DFT results

Q: What does RPBE give for the Al adatom on Al/Li-terminated L12 Al3Li(110) (top atoms shifted to the lowest form found in the cut's own cell) (remark: not checked against measurements; its lowest form is Al on Li's site plus Li adatom; this form of the face wouldn't be stable in equilibrium)?
A: The 300 °C effective formation energy referred to the bulk crystal at stoichiometry is 0.41 eV.

Task: estimate the r²SCAN + T-matrix and Boltzmann transport result for H at the N position in AlN (charge -1, 1 unpaired electron, H relaxed off the site, like an interstitial beside a vacancy, no free-carrier scattering, 1e20 defects/cm³, 300 K, relaxation-time approximation) (remark: this method missed its lab check on dopants that give free carriers; the defect's scattering is probably a little low; leaves out scattering by the defect's spin or reorientation; the change in the bonds probably reaches beyond the atoms calculated).
Answer: cut-off frequency below which phonon modes account for 50% of the lattice heat conduction 5.5 THz and cutoff phonon mean free path for 50% accumulation of κ_lat 63 nm

Q: What does r²SCAN+rVV10 give for Mg/O co-substituted wurtzite GaN (8.33% of cation sites Mg, 8.33% of anion sites O) (stress-free, one quasi-random Ga44Mg4N44O4 cell)?
A: The effective coordination of Ga atoms is 4.0, the mean bond length around Ga is 1.941 Å, the effective coordination of Mg atoms is 4.0, the mean bond length around Mg is 2.024 Å, the effective coordination of N atoms is 4.0 and the mean bond length around N is 1.943 Å.

Task: estimate the PBEsol result for polar orthorhombic (Pca21) HfO2 with Ce on 12.5% of the cation sites, with the dopants filling adjacent cation planes in turn, normal to the polar phase's b axis (stress-free, Hf28Ce4O64 cell, single domain, axis 1 the long one and 3 along the polarization as counted from fluorite) (remark: not checked against measurements).
Answer: e33 -1.65 C/m², e31 -1.37 C/m², e32 -1.24 C/m², e15 -0.15 C/m² and e24 0.71 C/m²

Q: What does r2SCAN give for Mg substituting for Ru at the Σ5 (310)[001] symmetric tilt grain boundary in RuAl with the CsCl structure (one solute atom per 0.84 nm²) (remark: not checked against measurements)?
A: The minimum segregation energy over all sites, relative to a substitutional site in bulk RuAl (negative if bound) is -1.07 eV.

Task: estimate the transition-state theory on optB88-vdW//r²SCAN+rVV10 result for the reaction Si-H* + SiH4 → Si-SiH3* + H2 on Si(110) at 1 ML H coverage (one H on every top-layer Si) (1.25 nm² cell, gas at 10 Pa) (remark: r2SCAN+rVV10 missed its lab check on sticking probabilities; a lower path may exist).
Answer: activation energy for reaction out of the adsorbed state from the Arrhenius equation at 250 °C 2.55 eV, lg(k/s⁻¹) for the reaction starting from the adsorbed state, 250 °C -12.8, log10 of the reverse rate constant in s⁻¹ at 250 °C -15.0 and log10 of the probability of reaction per gas-surface collision at 250 °C -25.2

Task: estimate the a collision-limit estimate on ωB97M(2)//PBE0-D3(BJ) result for the gas-phase reaction [InMe2(NH2)]2 → 2 InMe2(NH2) (remark: not checked against measurements).
Answer: upper bound on log10(k∞/s⁻¹) at 200 °C -2.0, upper bound on log10(k∞/s⁻¹) at 300 °C 2.0 and upper bound on log10(k∞/s⁻¹) at 400 °C 4.8

Task: estimate the r²SCAN+rVV10 result for the reaction SiH3* → SiH* + H2(g) (elimination from an adsorbed fragment; the group's H leaves with one of its own H atoms) at two bonded surface atoms (Ge-SiH3 and Ge-H) on H/Ge(110) surface, H-covered everywhere but the reaction site (1.36 nm² cell).
Answer: ΔZPE of reaction (to separated products) -0.17 eV

Q: What does PBE0-D3(BJ)//ωB97X-D3(BJ) give for the dissociative (e,2e) ionization of gas-phase SiH(NH2) to NH2⁺ and neutral SiH (remark: not checked against measurements)?
A: The thermochemical onset at 0 K is 15.50 eV.

Q: What does ωB97M-V//ωB97X-D3(BJ) give for the gas-phase dissociative electron attachment e⁻ + GeMe3(OH) → GeMe2(OH) + CH3⁻ (remark: not checked against measurements)?
A: The thermochemical onset at 0 K is 3.35 eV.

Q: What does r²SCAN+rVV10 give for tetragonal (P42/nmc) HfO2 with Er on 6.25% of the cation sites and compensating vacancies on 1.56% of the O sites (clamped to the polar phase's (001) plane at -2% biaxial strain, in its own lowest orientation, one quasi-random Hf30Er2O63 cell)?
A: The mean Bader net atomic charge on erbium is 2.23 e, the mean Bader net atomic charge on hafnium is 2.73 e and the mean Bader net atomic charge on oxygen is -1.37 e.

Task: estimate the r²SCAN with HSE06 band edges result for Ru at the Nb position in ζ-Nb2O5 (in the growth that favours it most, with chemical potentials relative to the elements of -1.39 eV for Ru and -7.36 eV for Nb) (remark: not checked against measurements).
Answer: defect formation energy of the +3 charge state for EF at the valence band edge -2.63 eV, defect formation energy of the +2 charge state for EF at the valence band edge -1.67 eV, defect formation energy of the +1 charge state for EF at the valence band edge -0.49 eV, defect formation energy of the 0 charge state for EF at the valence band edge 1.03 eV, defect formation energy of the -1 charge state for EF at the valence band edge 3.68 eV and defect formation energy of the -2 charge state for EF at the valence band edge 6.76 eV

Q: What does PW6B95-D3(BJ)//ωB97X-D3(BJ) give for the product complex of the gas-phase reaction Hf(CH3O)3Cp + HOSiH2OSiH2OH → Hf(OSiH2OSiH2OH)(CH3O)2Cp + CH3OH (singlet; second reactant: a molecular model of a pair of neighbouring silanols; surface modeled: silica) (remark: not checked against measurements)?
A: The enthalpy at 298 K with respect to the infinitely separated reactants is -98.2 kJ mol⁻¹.

Q: What does r2SCAN give for Ge on Zr's site in monoclinic ZrO2 in P21/c (net spin 1 μB at charge +1 and 0 μB at charge 0)?
A: The total mass-weighted distortion ΔQ (+1/0) is 1.94 amu^½ Å and the peak atomic displacement for the +1/0 charge-state pair is 0.15 Å.

Task: estimate the LDA result for wurtzite Zn0.67Mg0.33O:Sn with 2.08% cation-site substitution and 2.08% of cation sites vacant for charge compensation (stress-free, one quasi-random Zn30Mg16SnO48 cell, uniform polarization reversal through the layered hexagonal structure) (remark: the same calculation in r2SCAN+rVV10 missed its lab check; real films switch at far lower fields).
Answer: intrinsic coercive field from the maximum slope of the switching path, forward 5.1 MV/cm and intrinsic coercive field from the maximum slope of the switching path, backward 6.7 MV/cm

Task: estimate the HSE06 on r²SCAN geometries result for an O atom (bonded to 3 In and 1 Ga; 2.99 Å from the defect) at an O vacancy (charge +2; the missing O was bonded to 3 In and 1 Ga; nearest metals In at 2.2 Å, Ga at 2.3 Å, In at 2.3 Å, In at 2.8 Å and Ga at 3.1 Å) in a-In-Ga-O (cation ratio In:Ga = 3:1) (remark: such values missed their lab check; a learned potential made the glass).
Answer: ¹⁷O quadrupole coupling constant (C_Q) 2.93 MHz